Compound	System	Theory	Remark	Ga 1s BE shift (initial state only) vs. mean Ga BE of the defect-free film [eV]	Defect-induced initial-state shift in the Ga 1s binding energy of the same atom [eV]
amorphous InGaZnO4 with a low mass density of 5.53 g cm⁻³	Ga atom (bonded to 4 O; 3.14 Å from the defect) at an O vacancy holding two H (charge +2; as one H on metal and a hydroxyl; the missing O was bonded to 1 In and 2 Ga; nearest metals Ga at 1.7 Å, In at 2.2 Å, Ga at 2.5 Å, Zn at 3.0 Å and Ga at 3.5 Å)	r2SCAN	not checked against measurements; a learned potential made the glass; without the cell's charged background, about 0.2 eV higher per unit of positive charge; with the core hole its sign may differ	0.04	0.06